{"compound": "Ni3In2Bi2", "space_group": "C2/m", "system": "(001) surface, 5.1 Å film", "method": "LDA", "electronic DOS in a window of about ±0.2 eV centered on the Fermi energy [states/eV per atom]": 0.581}
{"compound": "ordered NbS₁.₅Se₀.₅", "space_group": "P3m1", "system": "neutral V_Se, 24-atom simulation cell", "method": "PBE+D3(BJ)", "average nearest-neighbor outward relaxation at the defect site [angstrom]": 0.148, "greatest distance moved by any host atom [angstrom]": 0.370}
{"compound": "Sn2GeSSe5", "space_group": "Cm", "system": "sheet, 3 layers", "method": "PBE+D3(BJ)", "cleavage energy Ecl [J/m2]": 0.40}
{"compound": "ordered MoS₀.₅Se₁.₅", "space_group": "P3m1", "system": "neutral Sᵢ, 24-atom simulation cell", "method": "PBE+D3(BJ)", "calculated largest spacing between adjacent energy levels near the Fermi level [eV]": 0.315, "calculated gap between the highest occupied and lowest unoccupied levels [eV]": 0.315}
{"compound": "InBi", "space_group": "P4/nmm", "system": "(100) slab, 12.2 Å thick film", "method": "LDA", "surface formation energy [J/m2]": 0.59}
{"compound": "ordered PtGe₀.₅Si₀.₅", "space_group": "Pmc2₁", "method": "WC", "remark": "doubtful: it includes the strain energy of another functional's geometry", "ΔHf [eV atom⁻¹]": -0.60}
{"compound": "Y₂ScGaN₄", "space_group": "R3m", "system": "Pb_Ga, 1 of 4 replaced", "method": "LDA", "calculated largest spacing between adjacent energy levels near the Fermi level [eV]": 0.478, "calculated gap between the highest occupied and lowest unoccupied levels [eV]": 0.000}
{"compound": "ordered Sn₀.₅Ge₀.₅O", "space_group": "P4/nmm", "system": "neutral Oᵢ, vs. pure elements, 32 atoms/cell", "method": "LDA", "remark": "doubtful: it includes the strain energy of another functional's geometry", "formation energy [eV]": -2.47}